Simulation summary

## a single Mo adatom on Cu(110) under 1.5% of biaxial compression
transition-state theory on RPBE with r2SCAN+rVV10's prefactor results
remark: not checked against measurements; the adatom is metastable, as it's lower once it enters or rearranges the surface; functionals disagree on its spin; the prefactor is assumed, and may be tenfold off; only a scale, as the barrier is under 3 kT
rate per path of the adatom exchange mechanism with a surface-layer atom at 250 °C: 1.2e+11 s⁻¹
rate per path of the adatom exchange mechanism with a surface-layer atom at 400 °C: 2.2e+11 s⁻¹